First-principles data

Mn3 Rh1 (111) surface (No. 221), film thickness 4.1 Å / HISS (remark: doubtful: it includes the strain energy of another functional's geometry) / surface energy per unit area: 2.94 J/m2